HSE06 hybrid DFT gives cubic BaSrAlSbO6 (F-43m) a calculated minimum direct band gap of 3.66 eV and a calculated band gap in the presence of spin-orbit coupling of 3.66 eV. HSE06 hybrid DFT predicts that orthorhombic SrLa3MgGaO8 (Amm2) has a calculated minimum direct band gap of 4.51 eV, a calculated band gap in the presence of spin-orbit coupling of 4.28 eV, a crystallographic density Dx of 6.44 g cm⁻³ and a decomposition energy ΔEd (compound minus competing phases) of 37 meV atom⁻¹. HSE06 hybrid DFT gives AuInSe2 (I-42m) a calculated minimum direct band gap of 2.65 eV, a crystallographic density Dx of 6.55 g cm⁻³ and a decomposition energy ΔEd (compound minus competing phases) of -32 meV atom⁻¹. r²SCAN+rVV10 gives K7O2Cl3 (I4/mmm) a calculated minimum direct band gap of 1.27 eV. HSE06 hybrid DFT gives Mn2Sn3O8 (P63mc) a calculated minimum direct band gap of 1.82 eV. HSE06 hybrid DFT predicts that Ba4BiSbO (I4mm) has a calculated minimum direct band gap of 1.12 eV. HSE06 hybrid DFT predicts that monoclinic Ca4PI5 (C2/m) has a calculated minimum direct band gap of 3.03 eV. HSE06 hybrid DFT gives HfZr2N4 (Cmcm) a calculated minimum direct band gap of 0.97 eV. HSE06 hybrid DFT gives trigonal Na2Mg(SO4)2 (P-3) a calculated minimum direct band gap of 7.26 eV. r²SCAN+U+rVV10 predicts that tetragonal FeWO4Cl (P4/nmm) has a calculated minimum direct band gap of 2.73 eV. HSE06 hybrid DFT gives Ca2GdTaO6 double perovskite a calculated minimum direct band gap of 5.48 eV and a calculated band gap in the presence of spin-orbit coupling of 5.39 eV. HSE06 hybrid DFT gives orthorhombic Ag3SbO4 (C222_1) a calculated minimum direct band gap of 1.30 eV.